Computed values

cubic SrTiO3 [Pm-3m], interstitial Au | r²SCAN | Bader charge on Au for defect charge state q = +3 1.04 e | Bader charge on Au for defect charge state q = +1 0.32 e
amorphous 1:4:1 indium-gallium-zinc oxide, O atom (bonded to 1 In and 2 Ga; to 1 In, 2 Ga and 1 Zn without the defect; 3.91 Å from the defect) at an O vacancy (charge +2; the missing O was bonded to 2 Ga and 1 Zn; nearest metals Ga at 2.0 Å, Ga at 2.3 Å, Ga at 2.6 Å, Zn at 2.7 Å and In at 3.4 Å) | r²SCAN (remark: not checked against measurements; a learned potential made the glass; includes a lasting rearrangement of the glass; without the cell's charged background, about 0.2 eV higher per unit of positive charge; with the core hole its sign may differ) | O 1s BE shift (initial state only) vs. mean O BE of the defect-free film 0.31 eV | O 1s binding energy shift in the initial-state approximation, relative to the same atom without the defect 0.30 eV
RuO$_4$(ads) → RuO$_3$(ads) + O(ads) on Ru(0001) at a CH$_3$ precoverage of 5.9 nm⁻², A = 1.02 nm² | rev-vdW-DF2 (remark: this method missed its lab check on clean surfaces' barriers; the clean surface's value is doubtful) | ΔE$_{TS}$ relative to the clean surface (gas-phase reference for both) 0.88 eV
amorphous In-Zn-O with In:Zn = 5:1, O atom (bonded to 4 In; 3.40 Å from the defect) at two interstitial H from a split H2 (charge 0; as one H on metal and a hydroxyl; the metals nearest to either H are In at 1.8 Å, Zn at 2.3 Å, In at 2.6 Å, In at 2.8 Å and In at 3.2 Å) | r²SCAN (remark: such values missed their lab check; a learned potential made the glass) | NQCC C_Q for ¹⁷O 2.57 MHz | asymmetry parameter η of the electric field gradient tensor 0.46
aqueous [Pb(C2O4)(OH)(H2O)]⁻, distorted seesaw, singlet, ligand bound by 2 carboxyl O; ligand, in any protonation state: oxalate | B3LYP-D4/C-PCM with no outer waters | O–H bond length of the H with the most positive partial charge 0.970 Å | vibrational ZPE 158.3 kJ/mol | co-ordination number of the lead centre 4
the reaction PF2O* → PFO* + F* on Co(0001) | rev-vdW-DF2 | P-F bond length in the transition state (breaking bond) 2.35 Å | imaginary frequency of the transition state (magnitude, rigid slab) 178 1/cm | Bader charge on the adsorbate in the transition state (net) -0.84 e | ΔE$_{ZPE}$‡ for the forward reaction -0.05 eV
RuO$_2$ [P4$_2$/mnm], sulfur interstitial defect (S$_{i}$), energetically preferred site: S bonded to 3 O, host Ru pushed off lattice sites | r²SCAN (remark: run without spin, though r2SCAN would give the crystal moments) | lowest of the three local vibrational mode energies of S (host atoms fixed) 75 meV | S vibrational energy ħω (middle of three modes, frozen host lattice) 82 meV | highest vibrational mode energy ħω of S (host atoms fixed) 85 meV
a 5-atom Ru cluster on bare GaN(10-10), lowest form found, unreacted with the surface | r2SCAN+rVV10 (remark: this method missed its lab check; the intact adatom is only metastable; a larger cell may hold a lower, longer shape) | binding energy per atom relative to isolated adatoms (positive = bound) 1.57 eV | energy required to detach a single atom from the cluster onto the bare surface as an isolated adatom 2.34 eV
SiO$_2$/GaN (polar faces), N atom (bonded to 4 Ga at 1.88 to 1.98 Å; 2.8 Å from the defect's centre; 1.4 Å into the GaN from the interface at the Ga face (0001) of GaN) at an O vacancy with added F (charge +1; 1.0 Å into the amorphous SiO2 from the interface at the Ga face (0001) of GaN) in a stack | HSE06 ΔSCF (remark: atoms' shifts narrowly missed their lab check; one small model of the interface) | E$_B$(N 1s, with defect) − E$_B$(N 1s, same atom without defect) 1.17 eV
bare Ir(111), band of the antisymmetric deformation of CH3 bonded to Ir (2 modes per cell) at the reacting site before the step Me* + H* → CH4 (earlier: CH4 dissociates at a bond to H), 1.0 nm² cell | rev-vdW-DF2 (remark: such values missed their lab check in r2SCAN+rVV10) | intensity-weighted band centre (harmonic) 1378 1/cm
SiH$_3$Cl(ads) → SiH$_2$Cl(ads) + H(ads) on Si-terminated tetragonal MoSi$_2$(112), PF$_3$-precovered at 4.0 nm⁻², A = 1.24 nm² | RPBE//rev-vdW-DF2 (remark: an adsorbed state may be short-lived; the layer has a lower arrangement that the search missed; the search may have missed a lower arrangement of the layer; the reactant is unbound in this method, so this means little) | transition-state energy relative to the adsorbed reactant 0.70 eV
IrSi [Pnma], (001) cleavage, MnP prototype, lattice parameters b < a < c, cut across a 0.79 Å interplanar gap, each side ending in Si | r²SCAN (remark: r2SCAN probably overstates the clean faces' magnetism) | cleavage stress σ at an opening of 1.05 Å (unrelaxed) 26.5 GPa | cleavage stress σ at an opening of 1.4 Å (unrelaxed) 18.4 GPa | cleavage stress σ at an opening of 1.9 Å (unrelaxed) 9.66 GPa | cleavage stress σ at an opening of 2.6 Å (unrelaxed) 3.51 GPa | cleavage stress σ at an opening of 3.6 Å (unrelaxed) 0.91 GPa
Si diffusion along the coincidence interface of Cu(111) with β-Si3N4(0001), matched at 9:1 surface cells, rotated by 0°, Si3N4 strained by -0.3% and -0.3% | PBEsol (remark: the same calculation in r2SCAN missed its lab check; an idealized interface) | relative energy of substitutional Si, referenced to the most stable Si state there 0.00 eV | relative energy of the substitutional Si–vacancy pair on Cu sites, referenced to the most stable Si state there 0.52 eV | energy of interstitial or interstitialcy Si above the most favourable Si configuration there 0.47 eV
antipolar orthorhombic (Pbca) ZrO2 with Y on 12.5% of the cation sites and compensating vacancies on 3.12% of the O sites, clamped to the polar phase's (001) plane at -2% biaxial strain, in its own lowest orientation, one quasi-random Zr28Y4O62 cell | r2SCAN+rVV10 | average effective coordination number of Y 6.7 | average bond length l$_{av}$ of Y 2.285 Å | average effective coordination number of Zr 6.6 | average bond length l$_{av}$ of Zr 2.138 Å | average effective coordination number of O 3.4 | average bond length l$_{av}$ of O 2.149 Å
clean Si(001)-2×1, band of the symmetric C-H stretch of CH3 bonded to Ge (one mode per cell) at the reacting site after the step GeH3CH3(g) → GeH2CH3* + H* (at the two atoms of one dimer (bare Si and bare Si)), 2.4 nm² cell | rev-vdW-DF2 (remark: the product may have lower forms) | average length of the stretching bonds 1.101 Å
zinc-blende GaAs [F-43m], Cl migration by the interstitial mechanism, path: the lowest for long-range travel, charge -1 | r²SCAN (remark: this method missed its lab check) | migration barrier at a hydrostatic volumetric strain of -1.5% 0.838 eV | migration barrier at a hydrostatic volumetric strain of +1.5% 0.797 eV | migration energy at -2% biaxial strain in the (001) plane for the most favorable orientation 0.805 eV | migration energy at +2% biaxial strain in the (001) plane for the most favorable orientation 0.760 eV | minimum hopping barrier among orientations at ε = -1% under uniaxial stress σ ∥ [110] 0.774 eV | minimum hopping barrier among orientations at ε = +1% under uniaxial stress σ ∥ [110] 0.750 eV
($\bar{1}$11) face of β-ZrF$_4$, reaction Zr* + 4 F* + 3 SiH4(g) → Zr vacancy + ZrH3F(g) + 3 SiH3F(g) at a top Zr atom (originally bonded to 6 F), cell area 1.80 nm² | ωB97M-V//r2SCAN+rVV10 (remark: r2SCAN+rVV10 missed its lab check on which materials etch) | overall reaction energy per atom removed 6.15 eV
heavily magnesium-doped AlAs (F-43m, 1.4×10²¹ dopant atoms/cm³ on 6.25% of the aluminum sites), periodic charge-neutral doping, pristine r2SCAN lattice constants, SOC not included | TASK on r2SCAN geometries (remark: not checked against measurements) | Ω$_{cell}$ × rms hole–dopant matrix element M$_{kk}$′ for k and k′ 0.78 Å⁻¹ apart at 0.18 eV from the band edge 71 eV Å³
polar orthorhombic Hf$_{0.5}$Zr$_{0.5}$O$_2$(111) thin film (space group Pca2_1) with iridium (111) top and bottom electrodes shorted together, 6 cation planes thick, ordered alloy, fcc Ir strained to fit the film, abrupt single-domain model, polarization counted from cubic fluorite, with 1/2 O removed and 1/2 F added for each outermost cation at its top interface, polarized away from the top interface | RPBE on r2SCAN+rVV10 geometries (remark: not checked against measurements) | ΔΦ$_{Bn}$ (top interface, vs. stoichiometric interface) -0.29 eV
amorphous 5:1:6 indium-gallium-zinc oxide, O atom (bonded to 2 In and 2 Zn; 2.93 Å from the defect) at an O vacancy (charge 0; the missing O was bonded to 4 Zn; nearest metals Zn at 1.5 Å, Zn at 1.6 Å, Zn at 1.7 Å, Zn at 2.9 Å and Zn at 3.2 Å) | LAK on r2SCAN geometries (remark: such values missed their lab check; a learned potential made the glass) | NQCC C_Q for ¹⁷O -1.63 MHz
amorphous In-Ga-Zn oxide (In:Ga:Zn = 3:2:1), In atom (bonded to 5 O; to 6 O without the defect; 2.94 Å from the defect) at an O vacancy holding one H (charge -1; as H on metal; the missing O was bonded to 2 In and 2 Ga; nearest metals Ga at 1.6 Å, Ga at 1.7 Å, In at 2.5 Å, In at 2.9 Å and In at 3.5 Å) | HSE06 on r2SCAN geometries (remark: such values missed their lab check, which had only other elements; a learned potential made the glass; metals trap two of the electrons, and in HSE06 such forms are almost never as stable as charge +1; includes a lasting rearrangement of the glass; the sign means little, as η is near 1) | ¹¹⁵In nuclear quadrupole coupling constant (C_Q) -229 MHz
(10$\bar{1}$4) surface of NiCl$_2$, reaction Ni(acnac)* + Cl* → Ni vacancy + NiCl(acnac)(g) (acnac = 4-iminopent-2-en-2-olate) at a top Ni atom (originally bonded to 5 Cl), cell area 1.44 nm² | RPBE//r2SCAN+rVV10 (remark: not checked against measurements; another spin state is close in energy) | energy change on desorption of the etch product 0.43 eV
the reaction CH2C* + O* → CHC* + OH* on Rh(100) | RPBE//rev-vdW-DF2 | ΔE‡ from the separately adsorbed reactants 0.94 eV
a Ga vacancy near the interface of pseudomorphic Al0.25Ga0.75N on GaN(0001), 1.0 Å into the Al0.25Ga0.75N from interface 2, the N face, (000-1), of GaN against Al0.25Ga0.75N, at a site bonded to 4 N | HISS (remark: one site in one model; the defect moves or rebonds away from this site; not converged with the cell's size; the same calculation in HSE06 missed its lab check) | effective Hubbard correlation energy U of the defect at charge +3 0.88 eV
splitting of adsorbed Ta(CH$_3$)Cl$_2$ into adsorbed Ta(CH$_3$)Cl and one chlorine adatom on the nitrogen-terminated (10$\bar{1}$1) plane of epsilon-phase TaN | harmonic transition-state theory on optB88-vdW//rev-vdW-DF2 (remark: the same calculation in rev-vdW-DF2 missed its lab check on barriers) | log10 of the rate constant of the forward reaction in s⁻¹ at 200 °C 9.5 | log10 of the rate constant of the forward reaction in s⁻¹ at 300 °C 9.9 | log10 of the rate constant of the forward reaction in s⁻¹ at 400 °C 10.3 | log10 of the backward rate constant in site⁻¹ s⁻¹ at 300 °C and unit coverages 5.8
Be in place of Ga at the 180° domain wall on (21-30) in wurtzite GaN, an IDB* with a kink every 2½ cells, whose step moves those kinks, charge -1, one defect per 87 Å² of wall | PBEsol on r2SCAN+rVV10 geometries (remark: not checked against measurements) | energy barrier for moving the defect-free domain wall over the same wall area 1.095 eV
rhombohedral LaAlO3 [R-3c], Hf on Al's site next to Sr on La's site, in its lowest form at each charge | HSE06 (remark: rough, as the host's stress is far from linear; not checked against measurements) | relaxation volume in charge state 0 15.7 Å³ | biaxial strain coefficient of the formation energy, (001) plane, tensile strain positive, charge state q = 0 -306 meV/% | dE_f/dε for uniaxial stress ∥ [100] (ε > 0 in tension, q = 0, min. over orientations) -74 meV/% | strain derivative of the defect formation energy for uniaxial stress along [100] (tensile strain positive), charge state 0, maximum over defect orientations -58 meV/%
adsorbate-free Al (111) facet, Cl atom (bonded to Al of the surface) of reacted Si2Cl6 (split into Cl5Si2 (on Al) and Cl (on Al)), surface coverage 0.91 nm⁻² | r2SCAN ΔSCF on r2SCAN+rVV10 geometries (remark: not checked against measurements; other products may be lower) | BE(Cl 2p3/2) + Φ(adsorbate-free surface) − BE(Cl 2p3/2, Cl bonded to Si in Si$_2$Cl$_6$ gas) -4.22 eV | Cl 2p3/2 BE shift, initial-state part (adsorbate-free surface WF added, reference: Cl bonded to Si in gas-phase Si$_2$Cl$_6$) -1.72 eV | Cl 2p3/2 BE shift due to final-state effects, referenced to Cl bound to Si in Si$_2$Cl$_6$ vapor (WF of the adsorbate-free surface added to the BE) -2.50 eV
OH-terminated α-cristobalite SiO$_2$(101) with 4.9 single Si-OH groups per nm², band of the rock of CH3 bonded to N (mixed with the bend of NH bonded to Hf and N; the lower in wavenumber of 2 such; one mode per cell) at the reacting site after the step O-HfCl3* + Me2NNH2 → O-HfCl2(NHNMe2)* + HCl (earlier: HfCl4 binds at O-H and loses Cl as HCl), simulation cell of 1.6 nm² | r2SCAN+rVV10 (remark: such values missed their lab check in r2SCAN+rVV10; the product may have lower forms) | ν̃_harm 1149 1/cm
HfO2 [Pca21], C on Hf's site | HSE06 (remark: a charge may not be stable) | ZPL energy for hole capture by the -3 charge state 5.10 eV | lattice reorganization energy λ (h⁺ capture, initial q = -3) 1.56 eV | mean phonon energy of the q → q + 1 hole-capture transition with q = -3 90 meV | classical energy barrier for hole capture by multiphonon emission at charge -3 2.00 eV | emission maximum assuming radiative hole capture by a center of charge -3 3.54 eV | PL FWHM (300 K, hole capture, initial charge -3) 0.91 eV
amorphous In-Ga-O with In:Ga = 1:2, O atom (bonded to 3 In and 1 Ga; 3.24 Å from the defect) at interstitial H (charge +1; as a hydroxyl; nearest metals In at 2.5 Å, In at 2.5 Å, In at 2.7 Å, Ga at 2.7 Å and Ga at 2.7 Å) | r²SCAN (remark: such values missed their lab check; a learned potential made the glass) | NQCC C_Q for ¹⁷O -1.81 MHz | asymmetry parameter η of the electric field gradient tensor 0.86
amorphous 5:1:3 indium-gallium-zinc oxide, O atom (bonded to 4 In; 3.03 Å from the defect) at an O vacancy (charge +2; the missing O was bonded to 2 In and 2 Zn; nearest metals Zn at 1.8 Å, Zn at 2.0 Å, In at 2.4 Å, In at 2.4 Å and Ga at 3.1 Å) | LAK on r2SCAN geometries (remark: such values missed their lab check; a learned potential made the glass; includes a lasting rearrangement of the glass; the sign means little, as η is near 1) | NQCC C_Q for ¹⁷O 2.57 MHz